Computed values

Compound, Space group, Case, Functional, Remark, Result
Cd4ZnS3Se2, Cm, -, TASK, -, directionally averaged hole effective mass (harmonic mean) 0.474 m_e
Sc2CN, P4/mmm, "(110) face, 11.5 Å slab", PBE, -, work function Φ 4.13 eV
Bi2InSbTe6, Cm, -, PET-OMat-S+D3(BJ) (machine-learned potential), -, volume per atom 32.4 Å^3/atom
WTiTe4, -, 2D form, PBEsol, -, work function Φ 4.95 eV
cubic VC, -, "(001) face, 8.2 Å slab", PBEsol, -, mean density of states in a window of roughly ±0.2 eV centred on E_F 0.599 states/eV per atom
AgAuO, Cmme, "neutral Ag-on-Au antisite defect, 24-atom supercell, referenced to the pure elements", RPBE, doubtful: it includes the strain energy of another functional's geometry, E_form -0.20 eV
HfTi4N5, Immm, "(001) face, 22.7 Å slab", PBEsol, -, mean nearest-neighbour distance 2.079 Å; film thickness (nucleus to nucleus) 21.12 Å; shortest interatomic contact 1.986 Å
HfNb2, P-3m1, "(11-20) face, 9.4 Å slab", r2SCAN+rVV10, doubtful: it includes the strain energy of another functional's geometry, surface energy γ 2.23 J/m^2
Cd5STe4, Cm, -, PET-MAD-S 1.6 (machine-learned potential), -, volume per atom 33.1 Å^3/atom
ScInN2, Pm, "neutral N interstitial, 24-atom cell", PBEsol, doubtful: it relaxed to a cell whose proportions differ from the given one's by over 8%, calculated largest energy gap near the Fermi level 0.352 eV; calculated occupied-unoccupied gap 0.000 eV
Ga4Se3S, P3m1, "substitutional C impurity at the Ga site (site 2 of 4), on 1 of 16 sublattice sites", PBE+D3(BJ), "doubtful: the moment doesn't fit the electron count, so bands are partly filled on this k-mesh", total spin magnetic moment of the cell 0.556 μB; largest single-site spin moment (m_max) 0.062 μB
MnZnS2, P3m1, "(11-20) face, 5.8 Å slab", r²SCAN, not the ground state, surface energy γ 0.55 J/m^2
In5As3Sb2, Cm, -, MACE-MPA-0 (machine-learned potential), -, ΔH_f -0.18 eV atom⁻¹
Ti2GaSeS2, C2, "(100) face, 10.6 Å slab", PBE, -, work function Φ 3.86 eV
O3-LiMoO2, -, "(11-20) face, 5.5 Å slab", PBEsol, -, surface energy γ 1.55 J/m^2
Ti3CN2, P-3m1, -, PBEsol, -, volume per atom 9.5 Å^3/atom